Simulation summary

Bi2Ba3O8 [R-3m] by r2SCAN+rVV10 → formation energy per atom -1.98 eV atom⁻¹
MAB phase AlMn2B2 [Cmmm] by DFT-r2SCAN → formation energy per atom -0.40 eV atom⁻¹